1H-CaAlSi(11-20), t_film = 10.5 Å; DFT-PBEsol; density of states N(E) averaged over approximately E_F ± 0.2 eV 0.467 states/eV per atom
tetragonal SiS2 [P42/nmc], freestanding sheet, N = 3 layers; rSCAN; electron effective mass 0.28 mₑ